- orthorhombic CsSrBi in Pnma: r2SCAN+rVV10 calculated direct band gap 1.45 eV
- orthorhombic Cs₃NiO₃ in Cmcm: r2SCAN calculated direct band gap 0.96 eV
- tetragonal Tl₄BaSI₄ in I4/m: HSE06 calculated direct band gap 2.80 eV
- Ta2Mo2O11 in R-3m: HSE06 calculated direct band gap 4.04 eV
- BeAlBS4 in Pnma: r2SCANh calculated direct band gap 3.56 eV, density ρ 2.53 g/cm³
- monoclinic LaMoN₃ in C2/c: HSE06 calculated direct band gap 3.11 eV
- TlNbTeO6 in Ima2: HSE06 calculated direct band gap 4.54 eV, density ρ 6.34 g/cm³, ΔE vs. competing phases -63 meV atom⁻¹
- tetragonal RbLaHf₂O₆ in I4̄2m: HSE06 calculated direct band gap 5.53 eV
- monoclinic EuGaF₅ in P2₁: r2SCAN+rVV10 calculated direct band gap 0.34 eV
- CsInBr4 in I-4: HSE06 calculated direct band gap 4.28 eV
- tetragonal LiMnO₂ in P4̄2₁m: r2SCAN+U calculated direct band gap 2.08 eV
- Ni(ClO4)2 in R-3: r2SCAN+rVV10 calculated direct band gap 3.11 eV
- monoclinic HgWO₄ in C2/c: r2SCAN calculated direct band gap 3.03 eV
- monoclinic LuHfNS₂ in P2₁/c: HSE06 calculated direct band gap 3.24 eV, density ρ 8.10 g/cm³, ΔE vs. competing phases 100 meV atom⁻¹
- monoclinic CsAl₂F₇ in P2/c: r2SCAN+rVV10 calculated direct band gap 8.38 eV
- tetragonal CaBe(CO₃)₂ in I4̄2d: HSE06 calculated direct band gap 7.17 eV
- trigonal Ba₃Bi₂ in P3̄m1: HSE06 calculated direct band gap 0.79 eV
- monoclinic Li₂TiCl₅ in P2/m: r2SCAN calculated direct band gap 1.14 eV
- trigonal ZnBe₅N₄ in P3m1: HSE06 calculated direct band gap 4.32 eV
- tetragonal NaFeO₂ in P4₁2₁2: PBE+U calculated direct band gap 2.89 eV
- rhombohedral CaLu₂Ag₂S₅ in R3m: HSE06 calculated direct band gap 2.94 eV
- monoclinic KFe₂TaSe₄ in Cm: r2SCAN+rVV10 calculated direct band gap 1.16 eV
- monoclinic SrGeV₂O₈ in C2/m: HSE06 calculated direct band gap 4.98 eV
- CsTlF2 in C2/c: HSE06 calculated direct band gap 4.72 eV
- InSnTe in R-3m: HSE06 calculated direct band gap 0.28 eV
- monoclinic Rb₃TiS₃Br in P2₁, spin-unpolarized: r2SCAN+rVV10 calculated direct band gap 1.65 eV
- rhombohedral TlPt₂Se₃ in R3̄m: HSE06 calculated direct band gap 1.49 eV
- monoclinic SiPS₂ in P2/m: HSE06 calculated direct band gap 2.20 eV
- cubic K₂Pb₂O₃ in I2₁3: HSE06 calculated direct band gap 2.45 eV
- Au3TaS4 in R3: HSE06 calculated direct band gap 2.05 eV
- monoclinic Ta₃I₇ in C2/m: HSE06 calculated direct band gap 1.41 eV
- orthorhombic Li₂BeF₄ in Pmn2₁: r2SCAN calculated direct band gap 8.42 eV